| compound | symmetry | theory | ρλ along the worst axis [×10⁻¹⁶ Ω m²] |
|---|---|---|---|
| Y6Cu2Au | Immm | r²SCAN | 44.3 |